Calculated properties

According to PBEsol, polar orthorhombic (Pca21) ZrO2 ((111) film at 0% biaxial strain, lowest unconstrained path found for polarization reversal in 32 formula units) (remark: not checked against measurements) has a polarisation switching barrier of 41.7 meV per formula unit.
According to r2SCAN+rVV10, polar Pca2₁ Hf0.5Zr0.5O2 containing Mg on 3.12% of cation sites together with compensating O-site vacancies on 1.56% of O sites ((001) film, biaxial strain ε = 0%, one Zr16Hf15MgO63 quasirandom cell, lowest-lying unconstrained +P to −P path found, 32 f.u.) (remark: not checked against measurements; the path passes a structure below both polar states) has a polarisation switching barrier of 32.4 meV per formula unit.
At the r2SCAN+rVV10 level, polar orthorhombic (Pca21) ZrO2 with Ce on 12.5% of the cation sites, with the dopants filling adjacent cation planes in turn, normal to the polar phase's b axis (stress-free, Zr28Ce4O64 cell, uniform polarization reversal with the polar and spacer layers swapping roles) (remark: not checked against measurements) shows a polarisation switching barrier of 20.9 meV per formula unit, an E_reversed − E_initial (dopants fixed in place) of 0.0 meV per formula unit and a spontaneous polarization P_s (half the switched charge along c) of 46.1 μC/cm².
At the HSE06 on r2SCAN+rVV10 geometries level, wurtzite Al0.83Sc0.17N with Y on 16.7% of the cation sites (stress-free, one quasi-random Al32Sc8Y8N48 cell, lowest unconstrained path found for polarization reversal in 48 formula units) (remark: not checked against measurements) shows a polarisation switching barrier of 40.6 meV per formula unit.